Y2Sc3Se5 in R-3m by DFT (r2SCAN) -> electrical resistivity of a square nanowire 8 nm wide at room temperature (r2SCAN) 72.0 μΩ cm
Ti2B2C in P63/mmc by DFT (r2SCAN) -> electrical resistivity of a square nanowire 8 nm wide at room temperature (r2SCAN) 27.3 μΩ cm
LiMgZr4N6 in Pmmm by DFT (r2SCAN) -> electrical resistivity of a square nanowire 8 nm wide at room temperature (r2SCAN) 51.6 μΩ cm
Ta2V3Si in P63/mmc by DFT (r2SCAN) -> electrical resistivity of a square nanowire 8 nm wide at room temperature (r2SCAN) 58.4 μΩ cm
Ni3CuZn4 in I4/mmm by DFT (r2SCAN) -> electrical resistivity of a square nanowire 8 nm wide at room temperature (r2SCAN) 10.8 μΩ cm
Zr2B2N in P-6m2 by DFT (r2SCAN) -> electrical resistivity of a square nanowire 8 nm wide at room temperature (r2SCAN) 39.5 μΩ cm
C54-TiSi2 by DFT (r2SCAN) -> electrical resistivity of a square nanowire 8 nm wide at room temperature (r2SCAN) 22.4 μΩ cm
DyGa2Sn14 in F-43m by DFT (r2SCAN) -> electrical resistivity of a square nanowire 8 nm wide at room temperature (r2SCAN) 141.9 μΩ cm